DFT results

| Crystal | Symmetry | Case | Theory | Remark | Surface formation energy [J/m^2] |
|---|---|---|---|---|---|
| WMoN2 | P3m1 | (11-20) surface, 7.2 Å film | PET-OMat-S (machine-learned potential) | - | 1.31 |
| α-InCuSe2 | - | (110)-oriented surface, 8.2 Å thin film | DFT (LDA) | doubtful: it includes the strain energy of another functional's geometry | 0.55 |